DFT results

Compound, Space group, System, Functional, Remark, Result
Ba-Au-Zn-Al compound Ba2Au3Zn4Al, P-4m2, "neutral missing zinc atom (VZn) (site 2 of 3), 40-atom cell", HSE12, -, density of states within about 0.4 eV of the Fermi level 0.399 states/eV per atom
zirconium tantalum tungsten carbide (Zr2Ta2WC5), C2/m, "zirconium-site titanium (TiZr), 1 in 6", DFT-PBEsol, -, density of states within about 0.4 eV of the Fermi level 0.293 states/eV per atom
Cd-Ir-Al-Sn compound Cd2Ir2AlSn3, Cm, -, vdW-DF-C09, -, density of states within about 0.4 eV of the Fermi level 0.332 states/eV per atom
Sr-Zn-In compound Sr4ZnIn, P4/mmm, "neutral boron interstitial (B_{i}), 24-atom cell", DFT-r2SCAN, -, density of states within about 0.4 eV of the Fermi level 0.749 states/eV per atom
Hf-Pd-Ni-Al compound HfPdNiAl, P-6m2, "neutral aluminum antisite on the palladium site (AlPd), 32-atom cell", r2SCAN+rVV10, -, density of states within about 0.4 eV of the Fermi level 0.447 states/eV per atom
lanthanum iron palladium oxide (La2FePdO6), R-3, -, DFT-HSE06, not the ground state, density of states within about 0.4 eV of the Fermi level 0.175 states/eV per atom; spin polarisation near the Fermi level -100 %; largest spin moment on one atom 3.976 μB
Ta2WMoS8, P-6m2, "Sb substituting for S (site 2 of 4), 12.5% Sb", HSE06+D3(BJ), -, density of states within about 0.4 eV of the Fermi level 0.336 states/eV per atom
Cr-Cu-Al compound CrCuAl, P4/nmm, "aluminum-site gallium (GaAl), 1 in 8", WC, -, density of states within about 0.4 eV of the Fermi level 0.463 states/eV per atom